crystal; symmetry; theory; result
ordered ZrPtSTe2.5Se0.5; #8; r²SCAN+D3(BJ); formation energy -0.78 eV/atom
CuTi3; #139; PBEsol; "resistivity times mean free path, ρλ (in the basal plane) 8.014 10⁻¹⁶ Ω m²; resistivity times mean free path, ρλ (along c) 11.91 10⁻¹⁶ Ω m²"